{"compound": "clean Ge(001)-2x1", "system": "reaction Si(SiH3)4(g) → Si(SiH3)3* + SiH3* (dissociative adsorption; the two halves go to facing atoms of two dimer rows) at whichever two nearby dimer atoms give the lowest path (bare Ge and bare Ge), surface supercell of 2.56 nm²", "method": "r2SCAN+rVV10", "length of the new Si-Ge bond in the product (shorter of two) [Å]": 2.38, "length of the new Si-Ge bond in the product (longer of two) [Å]": 2.38}